Computed values

| formula | symmetry | functional | computed widest gap near the Fermi level [eV] | computed gap between filled and empty levels [eV] |
|---|---|---|---|---|
| Zn2CdMgTe4 | Amm2 | HSEsol | 1.931 | 1.931 |
| LuScCu2O2Se2 | P4mm | DFT-HSE06 | 2.373 | 2.373 |